Calculated properties

DFT (PBEsol) run on Ca2LaFeO6 (space group No. 148), neutral Ca-on-La antisite defect (CaLa), 40-atom supercell (remark: not the ground state) finished: calculated widest gap near the Fermi level = 0.648 eV, calculated gap between filled and empty levels = 0.000 eV
r²SCANh run on YSc3In2N6 (space group No. 164), neutral N vacancy (VN) (next to 3 In and 3 Y), 36-atom supercell finished: calculated widest gap near the Fermi level = 1.312 eV, calculated gap between filled and empty levels = 0.000 eV, largest spin moment on one atom = 0.109 μB
DFT (PBEsol) run on ordered Mg0.25Hg0.25Zn0.5S (space group No. 121), In-on-Hg substitution (InHg), substituted fraction x = 1/4 finished: calculated widest gap near the Fermi level = 1.452 eV, calculated gap between filled and empty levels = 0.000 eV
HSE12s run on Ta2O5 (space group No. 59), Si-on-O substitution (SiO) (site 1 of 3), 2.5% Si doping finished: calculated widest gap near the Fermi level = 1.921 eV, calculated gap between filled and empty levels = 0.844 eV [experimental value: undoped Ta2O5 (phase not stated): band gap 3.9 eV]
DFT (r2SCAN) run on CsAgZrF6 (space group No. 149), neutral Cs vacancy (VCs), 54-atom supercell finished: calculated widest gap near the Fermi level = 4.170 eV, calculated gap between filled and empty levels = 0.000 eV
HISS run on Ni4B4ClF19 (space group No. 5) (remark: not the ground state) finished: calculated widest gap near the Fermi level = 6.136 eV, calculated gap between filled and empty levels = 6.136 eV, largest spin moment on one atom = 1.816 μB
DFT (PBEsol) run on Zn2SnSiAs4 (space group I-4), Cu substituting for Zn (site 1 of 2), 1 in 8 finished: calculated widest gap near the Fermi level = 0.369 eV, calculated gap between filled and empty levels = 0.000 eV
hybrid DFT (HSE06) run on YSc3Al2N6 (space group No. 8), O-on-N substitution (ON) (next to 1 Al and 5 Sc), 4.17% O doping finished: calculated widest gap near the Fermi level = 1.596 eV, calculated gap between filled and empty levels = 0.000 eV
DD-RSH-CAM run on Zr2SnPtS8 (space group P-3m1) finished: calculated widest gap near the Fermi level = 1.250 eV, calculated gap between filled and empty levels = 1.250 eV
DFT (r2SCAN) run on Al2BiSbO8 (space group Cmmm), neutral Al vacancy, 24-atom cell finished: calculated widest gap near the Fermi level = 1.176 eV, calculated gap between filled and empty levels = 0.000 eV
DFT (PBEsol) run on CaAg2S2 (space group No. 164), Zn-on-Ag substitution (ZnAg), substituted fraction x = 1/18 finished: calculated widest gap near the Fermi level = 0.792 eV, calculated gap between filled and empty levels = 0.000 eV
r²SCAN0 run on BeGaAlTe4 (space group I-4) finished: calculated widest gap near the Fermi level = 2.616 eV, calculated gap between filled and empty levels = 2.616 eV